Simulation summary

[PBEsol+DMFT at 600 K, paramagnetic] CuNi3O6 (Cmmm): maximum instantaneous local moment along a single axis (DMFT) = 1.39 μB, maximum single-axis long-lived local moment of the paramagnetic phase from DMFT = 0.88 μB, paramagnetic DMFT band gap = 0.0 eV
[r2SCAN+U] AgCu2F6 (C2/m): G = 23 GPa, modulus of elasticity = 61 GPa
[r2SCAN+rVV10] AuInTe2 (I-42m): V/N = 33.4 Å3/atom
[DFT (r2SCAN)] GaCr5Se8 (C2/m): V/N = 21.4 Å3/atom
[diffusion Monte Carlo on cohesion (with LDA's fixed nodes, against r2SCAN)] akimotoite (MgSiO3) (R-3): cohesive energy correction ΔE_coh from diffusion quantum Monte Carlo = -0.01 eV/atom
[r2SCAN+rVV10] RbZnBi (P63/mmc): net magnetization = 0.00 Bohr magnetons per atom
[hybrid DFT (HSE06)] Mn2V3O8 (P63): net magnetization = 0.00 Bohr magnetons per atom
[DFT (r2SCAN)] La2RhSi3 (P6/mmm): G = 60 GPa, modulus of elasticity = 150 GPa
[DFT (r2SCAN)] SrMg2As2 (P-3m1): compression modulus = 52 GPa
[DFT (PBEsol)] α-Ta5Si3: E_f = -0.67 eV/atom [experimental value: formation enthalpy -76 kcal/mol (298 K)]
[r2SCAN+rVV10] AgFe2AlTe4 (I-42m): V/N = 28.9 Å3/atom
[AFQMC on cohesion (against r2SCAN)] gamma-Li2BeSiO4: AFQMC correction to E_coh = 0.00 eV/atom
[DFT (LDA)] La3Ge2Si2 (C2/m), compare: mixture: LDA-calculated energy gap = 0.00 eV
[diffusion Monte Carlo on cohesion (with LDA's fixed nodes)] Ba2TeSe2 (I4/mmm): atomisation energy per atom calculated with diffusion QMC = 4.07 eV/atom
[DFT (r2SCAN)] ScSe5 (P21/c): net magnetization = 0.00 Bohr magnetons per atom
[DFT (r2SCAN)] Mn2CoIn (Imm2): E_f = -0.05 eV/atom
[DFT (r2SCAN)] TiAl3C3 (P63/mmc): E_f = -0.37 eV/atom
[RPBE] MgPd2Sn2 (P-3m1), compare: elements: RPBE equilibrium volume = 20.94 Å3/atom, formation energy computed using the RPBE functional = -0.518 eV/atom
[DFT (r2SCAN)] Cu3Au-type MnNi3: calculated density = 8.59 g/cm³, energy above the lowest-energy combination of other phases = -33 meV/atom, atomization energy per atom = 4.50 eV/atom, DOS at the Fermi level = 0.44 per eV per atom
[r2SCAN+rVV10] Ba3S4I2 (C2/c): V/N = 32.9 Å3/atom
[r2SCAN+rVV10] K2PdAs2 (Cmcm): calculated density = 4.05 g/cm³, energy above the lowest-energy combination of other phases = -68 meV/atom, atomization energy per atom = 3.09 eV/atom
[hybrid DFT (HSE06)] LiSrGaN2 (C2/m): calculated band gap = 3.17 eV
[HSEsol] Sr2PtB10 (Pbam): calculated band gap = 0.05 eV
[DFT (r2SCAN)] Ti4Ir3 (I4/mmm): calculated density = 12.07 g/cm³, energy above the lowest-energy combination of other phases = 49 meV/atom, atomization energy per atom = 6.56 eV/atom, DOS at the Fermi level = 0.76 per eV per atom